DFT results

With r²SCAN+rVV10, we obtain for an F atom (in F5W; bonded to W, and to Mg of the surface; one of 3 alike) of the adsorbed product of the step WF6 → WF5* + F* on bare MgO(100) (coverage 0.71 per nm²) (remark: the product may have lower forms) a fluorine–tungsten bond length of 2.00 Å, an interatomic distance of the F-Mg bond (adsorbate to substrate) of 2.02 Å and a height above the topmost non-hydrogen atom of the adsorbate-free surface of 2.1 Å.